{"compound": "Ba2AlInSn2H2", "space_group": "Pm, no. 6", "method": "r2SCAN", "energy relative to the composition-weighted average of BaInSnH and BaAlSnH in their P3m1 forms [meV per atom]": 1.471}